DFT results

DFT-HSE06 run on monoclinic (P21/c) Hf0.5Zr0.5O2 with Ga on 9.38% of the cation sites and V on 9.38% of the cation sites, stress-free, one quasi-random Hf13Zr13Ga3V3O64 cell finished: average clamped static dielectric constant = 21.0, lowest principal static dielectric constant at constant strain = 16.2, median principal value of the static relative permittivity tensor, constant strain = 21.9, highest principal component of the static clamped-strain permittivity = 24.7
rev-vdW-DF2 run on SiIOCH3/TaSi2(10-12) (Si-terminated) (remark: a pose with a barely broken bond is lower; some starts fell apart, so it may be short-lived) finished: minimum adsorbate–surface O–Si distance = 1.83 angstrom, minimum adsorbate–surface Si–Ta distance = 2.52 angstrom, shortest bond from adsorbate Si to surface Si = 2.73 angstrom, d_C–H of the adsorbed species = 1.10 angstrom, d_C–O of the adsorbed species = 1.46 angstrom, d_O–Si of the adsorbed species = 1.90 angstrom